With DFT-LDA, we obtain for NbSiSb(100) in P4/nmm (3.6 Å film) a N(E) within ~0.2 eV of E_F of 1.195 states/eV per atom. Calculations on CdHg2Zn2Te5 in C2 with HSE06 hybrid DFT yield a calculated E_g of 1.0 eV. With r2SCAN+D3(BJ)-ATM, we obtain for the (110) surface of Mg4Ag5Sn in P4/mmm (4.8 Å film) a N(E) within ~0.2 eV of E_F of 0.366 states/eV per atom. Calculations on a neutral vacant Ta site (site 2 of 3) in TiTa₅C₃ in R3 (36-atom cell) with DFT (PBEsol) yield a N(E) within ~0.4 eV of E_F of 0.541 states/eV per atom. With PET-OMat-S (machine-learned potential), we obtain for Fe₅Si₃ in Cmmm a formation energy from the elements of -0.4 eV/atom. As measured, Fe5Si3 (P63/mcm) has a formation enthalpy of -244.8 kJ/mol. With DFT-LDA, we obtain for CaBiO₃(010) in P2₁/c (12.0 Å film) a valence band maximum below the vacuum level of 5.8 eV. With HSE06 hybrid DFT, we obtain for In replacing Ag in AgGaTe₂ in I4̄2d (1 in 8) (remark: doubtful: it includes the strain energy of another functional's geometry) a ΔE_sub of 1.6 eV. Calculations on Pt replacing Au in AuCu₂In in I4̄m2 (1 in 9) with r2SCAN meta-GGA yield a ΔE_sub of -0.7 eV.